r²SCAN+rVV10 predicts that scandium niobium fluoride (ScNbF7) (Imm2) has a volume of 13.5 Å³ per atom.
r²SCAN+rVV10 gives LaCuSiTe4 (P-1) (nonmagnetic calculation) a volume of 31.3 Å³ per atom.
r²SCAN+rVV10 gives bismuth iron indium telluride (BiFeInTe4) (P3m1) a volume of 31.8 Å³ per atom.
r²SCAN+U predicts that copper manganese oxide (Cu5MnO4) (C2/m) has a volume of 11.2 Å³ per atom.